Simulation summary

## GaN channel with an a-Hf0.6Sc0.4O1.8 dielectric
r²SCAN with hybrid band edges results
remark: a learned potential made the glass
VBO (semiconductor − the insulator): 0.957 eV

## GaN channel with an a-Ta0.9Zr0.1O2.45 dielectric
r²SCAN with hybrid band edges results
remark: a learned potential made the glass
VBO (semiconductor − the insulator): 1.271 eV